DFT results

CdI2-type SiS2 (P-3m1), +1% uniaxial strain along [11-20] by r2SCAN+D3(BJ) → a-axis length 3.275 Å, c lattice constant 5.830 Å, density ρ 2.810 g/cm^3, ⟨d_NN⟩ 2.293 Å, min. Si–1NN distance 2.293 Å, longest Si bond length in the first coordination shell 2.309 Å [observed: unstrained SiS2 (orthorhombic, Ibam): density 2.04 g/cm³]
chalcopyrite AgGaS2 (I-42d), -1.5% biaxial strain in the (001) plane by MS0 → calculated VBM–CBM gap 1.5 eV [observed: unstrained AgGaS2 (I-42d): band gap 2.62 eV (298 K)]
RuRhAl (Cmcm), on the lattice of RuCoAl by HSE06 (remark: without LO-TO splitting) → top zone-centre optical mode 378 1/cm
zinc blende InP (F-43m) by GGA-PBEsol → G_H 31.88 GPa, VRH-averaged elastic modulus E 82.34 GPa, elastic constant C11 92.81 GPa, elastic constant C12 52.32 GPa, elastic constant C44 43.22 GPa, ν_VRH 0.291 [observed: shear modulus 34 GPa, Young's modulus 86 GPa, C11 102 GPa (zincblende), C12 56.1 GPa (zincblende, 300 K), C44 46 GPa (cubic ZnS structure), Poisson's ratio 0.36]
AgNO3 (R-3c) by GW (G₀W₀@HSE06) → calculated VBM–CBM gap 5.4 eV
Ca₃BAsO₃ (P6₃/mmc) by HSE06 → calculated lowest direct band-gap energy E_dir 3.050 eV
lanthanum vanadium oxide (LaVO₄) (I4₁/a), pressurized to 1.5 GPa by PBEsol+SOC (remark: doubtful: it includes the strain energy of another functional's geometry) → enthalpy relative to the I41/amd phase 9.610 meV atom⁻¹
intermetallic Ni₂AuSn (Cmcm) by GGA-PBEsol → elastic Debye temperature θ_D 235.0 K
magnesium selenide (MgSe) (P4₂/mnm) by r²SCAN → volume 27 A^3/atom
Sr₄As₂BrI (R-3m) by HSE06 → volume 35 A^3/atom
Ge4C (R3m), +3% biaxial strain in the (0001) plane, other dimensions held by r²SCAN → density of states within about 0.2 eV of the Fermi energy 0.095 states/eV per atom, strain-induced change in total energy 20.59 meV atom⁻¹, mean biaxial stress (tension positive) 5.579 GPa
hafnium zirconium platinum sulfide (HfZrPtS₆) (P3m1) by PET-OMAD-S+D3(BJ) (machine-learned potential) (remark: without LO-TO splitting) → top zone-centre optical mode 360 1/cm
Ni2HfAs2 (P-3m1) by LAK → density of states within about 0.2 eV of the Fermi energy 0.538 states/eV per atom
TlCaSeCl (R3m) by r2SCAN+rVV10 → formation energy -1.8 eV/atom
B₂Al₄P₅As (P3m1), +1.5% biaxial (0001) strain at constant perpendicular cell length by CHGNet 0.3.0 (machine-learned potential) → wavenumber of the lowest-lying optical phonon at the Brillouin zone centre (negative if imaginary) 19.82 1/cm
titanium hafnium vanadium germanide (Ti₂HfVGe₂) (P-4m2) by LDA → density of states within about 0.2 eV of the Fermi energy 0.831 states/eV per atom